r2SCAN with a full core hole gives an O atom (neighbours Ga at 1.86 Å (which has 4 O), In at 2.06 Å (5 O), In at 2.21 Å (6 O)) in a-InGaZnO₄ (defect-free quenched model 8 in its rearranged, lower-energy state, convolved with a 1 eV broadening function, energy axis calibrated on the observed ZnO peak) (remark: not checked against measurements; a learned potential made the glass) an O K-edge absorption intensity at the top of peak 1 of 3 (as a cross section) of 0.86 Mb, an O K-edge XAS peak cross-section (peak 2 of 3) of 1.15 Mb and an O K-edge XANES peak cross-section (peak 3 of 3) of 0.48 Mb.